Simulation summary

cubic YMg (100)/tetragonal BiOI (001) junction; r2SCAN+rVV10; shortest nearest-neighbor distance across the interface 3.02 angstrom; interfacial dipole shift -2.19 eV
orthorhombic HfSi2 (010)/HfO2 (010) (Pbca) junction; r2SCAN+rVV10; shortest nearest-neighbor distance across the interface 2.03 angstrom; interfacial dipole shift 0.39 eV
P63/mmc Sr(10-11) on Pnnm FeSe2(101); r2SCAN+rVV10; shortest nearest-neighbor distance across the interface 2.84 angstrom; interfacial dipole shift -2.15 eV
cubic RhSi (110)/cubic CdS (110) junction; r2SCAN+rVV10; shortest nearest-neighbor distance across the interface 2.15 angstrom; interfacial dipole shift 0.46 eV
orthorhombic Ni2Ge (001)/monoclinic ZnWO4 (110) junction; r2SCAN+rVV10; shortest nearest-neighbor distance across the interface 1.88 angstrom; interfacial dipole shift -1.51 eV
P6/mmm YSi2(10-11) on Fm-3m GeTe(100); r2SCAN+rVV10; shortest nearest-neighbor distance across the interface 2.49 angstrom; interfacial dipole shift -0.11 eV
Fd-3m ZrW2(111) on P-3m1 La2O3(0001); r2SCAN+rVV10; shortest nearest-neighbor distance across the interface 2.00 angstrom; interfacial dipole shift 2.87 eV
cubic HfW2 (111)/rhombohedral Sb2TeSe2 (0001) junction; r2SCAN+rVV10; shortest nearest-neighbor distance across the interface 2.71 angstrom